First-principles data

Q: What does HSE06 hybrid DFT give for Ag$_{2}$RbFrTe$_{2}$ in P$\bar{3}$m1, #164 (+2.25% [11$\bar{2}$0]/[1$\bar{1}$00] shear strain)?
A: The calculated band gap is 1.1 eV.

Task: estimate the PET-OMat-S (machine-learned potential) result for TaCuAl in P4/nmm.
Answer: formation energy from the elements -0.1 eV per atom

Task: estimate the HSE06 hybrid DFT result for LiThNS in R-3m.
Answer: calculated E$_{g}$ (direct) 2.950 eV

Q: What does r2SCAN+rVV10+SOC give for CaMgTl2I6 in Pm?
A: The CBM effective mass is 0.61 m₀.

Q: What does DFT (PBEsol) give for YInS2 in R-3m?
A: The CBM effective mass is 0.89 m₀.

Q: What does DFT (PBEsol) give for Ti4C2SbTe in P-6m2 (remark: without LO-TO splitting)?
A: The highest optical phonon frequency at Γ is 595 cm-1.

Task: estimate the DFT-LDA result for AuInSb$_{2}$ in Pmm2, #25 (remark: doubtful: the cells may differ in a second way, such as a distortion that only some of them made, so their differences needn't come from the stated change; without LO-TO splitting).
Answer: highest optical phonon frequency at Γ 163 cm-1

Q: What does r2SCAN meta-GGA give for ordered Ba$_{0.8}$Ca$_{0.2}$Te in I4/mmm, #139 (remark: doubtful)?
A: The CBM effective mass is 0.40 m₀.

Q: What does BEEF-vdW give for 3R-NbSe2 in R3m (+1% biaxial strain in the (0001) plane)?
A: The frequency of the lowest Γ-point optical mode (negative values denote imaginary frequencies) is 121.5 cm-1.

Q: What does BLYP give for MgPbC$_{2}$O$_{6}$ in R$\bar{3}$, #148?
A: The calculated band gap is 4.0 eV.

Task: estimate the vdW-DF3-opt1 result for WReSSe3 in Pmn21.
Answer: electronic density of states near the Fermi level (within about 0.4 eV) 0.365 states/eV per atom

Task: estimate the DFT (PBEsol) result for In$_{2}$Al$_{4}$P$_{3}$Bi$_{3}$ in P3m1, #156.
Answer: electronic density of states near the Fermi level (within about 0.4 eV) 0.173 states/eV per atom

Q: What does HSE06 hybrid DFT give for Zn4SeSPo2 in I-4?
A: The atomic volume is 26 Å3/atom.

Q: What does mBEEF give for InTa$_{2}$C in R3m, #160 (remark: doubtful: it includes the strain energy of another functional's geometry)?
A: The formation energy from the elements is -0.4 eV per atom.

Task: estimate the optB88-vdW result for CsGeTeS$_{2}$ in P1, #1.
Answer: frequency of the lowest Γ-point optical mode (negative values denote imaginary frequencies) 33.05 cm-1

Task: estimate the HISS+SOC result for ordered Cd$_{0.4}$Zn$_{0.6}$Se$_{0.6}$Te$_{0.4}$ in R3m, #160.
Answer: CBM effective mass 0.13 m₀